TiN (100), bare, reaction TiI4 → TiI3* + I*, 1.16 nm² cell
functional: RPBE//r²SCAN+rVV10
remark: r2SCAN+rVV10 missed its lab check on barriers
activation barrier (from the adsorbed state): 0.64 eV
transition-state energy (relative to the separated reactants): -1.18 eV